Computed values

When ZnRuTi2 in No. 123 is calculated with r2SCAN, the imaginary dielectric function ε2 (interband only) at 3 eV is 19 and the imaginary dielectric function ε2 (interband only) at 5 eV is 13.
When AgGaO5S in No. 15 is calculated with r2SCAN, the electron effective mass is 0.42 m₀.
When tribarium diarsenide in No. 122 is calculated with r²SCAN+rVV10, the average partial charge on barium by Bader partitioning is 1.24 e and the average partial charge on arsenic by Bader partitioning is -1.86 e.
When ordered Rb1.5Na0.5CoCl4 in No. 164 is calculated with HSE06, the theoretical minimum vertical gap between the valence and conduction bands is 4.62 eV.
When RuCu2YCeSr2O10 in No. 107 is calculated with r²SCAN+U, the theoretical minimum vertical gap between the valence and conduction bands is 0.46 eV.
When In2CuMg8 in No. 71 is calculated with r2SCAN, the average volume per atom is 21 Å³/atom.
When Ti3Ga2Al3 in Pmmm is calculated with r2SCAN, the mean interband ε″ (800–2500 nm) is 31.
We ran r2SCAN on MgRh4Ir3 in C2/m and found that its Rh 4d partial density of states at the Fermi level per eV per Rh atom is 0.88 and its Ir 5d partial density of states at the Fermi level per eV per Ir atom is 0.84.
We ran r2SCAN on Rh5HfCa2Si2 in No. 127 and found that its L* (CIELAB colour) is 72, its colour parameter a* is 1, its b* value is 6 and its chroma (C*ab) is 6.
We ran HSE06 on POF in P21 and found that its theoretical minimum vertical gap between the valence and conduction bands is 5.22 eV and its theoretical energy gap including spin-orbit interaction is 5.19 eV.
When Ti2CrMnIr2Al2 in P-4m2 is calculated with r2SCAN, the 5d orbital population per Ir atom (occupied states) is 8.0, the band center ε_5d − E_VBM of occupied Ir states is -3.84 eV, the 3p orbital population per Al atom (occupied states) is 2.5 and the band center ε_3p − E_VBM of occupied Al states is -3.84 eV.
We ran r²SCAN+rVV10 shifted to the HSE06 gap on TaLi2RbSe4 in No. 40 and found that its long-wavelength refractive index is 2.14, its ε∞ is 4.59, its n(589 nm) is 2.28, its static electronic birefringence is 0.023, its birefringence at 589 nm is 0.033 and its Abbe number (νd) is 10.
When PtRhSb4 in No. 14 is calculated with r2SCAN, the imaginary dielectric function ε2 (interband only) at 0.5 eV is 37, the imaginary dielectric function ε2 (interband only) at 0.75 eV is 15, the imaginary dielectric function ε2 (interband only) at 1 eV is 12, the imaginary dielectric function ε2 (interband only) at 1.25 eV is 18, the imaginary dielectric function ε2 (interband only) at 1.5 eV is 17 and the imaginary dielectric function ε2 (interband only) at 2 eV is 28.
We ran r2SCAN on AmAl2S4 in No. 66 and found that its abs(m_spin) on Am (SOC) is 6.46 μ_B and its net μ_spin (SOC) is 6.87 μB per formula unit.
When Pd5Rh in No. 123 is calculated with r2SCAN, the real permittivity ε′ at 633 nm is -18 and the ε2 at 633 nm is 21.
We ran r²SCAN+rVV10 on PbS2 in Pnnm (remark: elastically unstable) and found that its 11 component of the elastic stiffness tensor in Voigt notation is 54.4 GPa, its 12 component of the elastic stiffness tensor in Voigt notation is 46.0 GPa, its 13 component of the elastic stiffness tensor in Voigt notation is 29.6 GPa, its 22 component of the elastic stiffness tensor in Voigt notation is 94.0 GPa, its 23 component of the elastic stiffness tensor in Voigt notation is 37.5 GPa and its 33 component of the elastic stiffness tensor in Voigt notation is 45.3 GPa.
We ran r²SCAN+U on Cs3MoF6 in Fm-3m and found that its electron density-of-states effective mass is 0.29 m₀, its conduction band effective density of states Nc at 300 K is 4e+18 cm^-3, its separation between the lowest conduction band and the next one of the same spin is 0.93 eV, its energy separation to the opposite-spin conduction band minimum is 0.13 eV, its hole effective mass mh* is 37 m₀ and its hole DOS mass mdh is 33 m₀.
We ran r²SCAN+rVV10 on Cu2Pb5Cl12 in No. 12 and found that its band center ε_3p − E_VBM of occupied Cl states is -3.99 eV.
When Pd3S2 in R32 is calculated with r2SCAN, the DOS(EF) is 0.36 per eV per atom.
We ran r2SCAN on RuSr3O6 in No. 148 and found that its net magnetic moment μ is 0.2 μB per atom.
When SnFe10Ba3O20 in No. 12 is calculated with r²SCAN+U, the average atomic basin volume of barium from Bader analysis is 25.3 Å³, the average atomic basin volume of iron from Bader analysis is 9.3 Å³, the average atomic basin volume of tin from Bader analysis is 9.8 Å³ and the average atomic basin volume of oxygen from Bader analysis is 15.1 Å³.
When HoNa3Si2O7 in No. 176 is calculated with r2SCAN (remark: 4f levels left out), the pressure coefficient of the band gap dE_g/dP is 60.5 meV/GPa, the theoretical change in band gap per unit volumetric strain is -4.70 eV, the theoretical dE_g^dir/d ln V is -4.50 eV and the bulk modulus of elasticity is 77.7 GPa.
When InMgY in No. 189 is calculated with r2SCAN, the modulus of rigidity is 44.3 GPa, the Young's modulus E is 106 GPa, the ν is 0.20, the theoretical density is 4.97 g cm⁻³, the bulk modulus of elasticity is 58.1 GPa and the universal anisotropy index A^U is 0.25.
We ran r2SCAN on UTlO3F in No. 11 and found that its electron effective mass me* along the b direction is 11 m₀ and its electron effective mass in a direction tilted 19 degrees from the perpendicular to the ab plane is 35 m₀.